Computed values

Crystal, Space group, Functional, Result
tetragonal Sr2YS3, "I4/mmm, tetragonal", DFT (PBEsol), density ρ 4.16 g/cm³; decomposition energy (negative if stable) 58 meV per atom; density of states at the Fermi level 0.26 per eV per atom
corundum (alumina), -, DD-r2SCANH, Eg^dir − Eg (DD-r2SCANH) 0.00 eV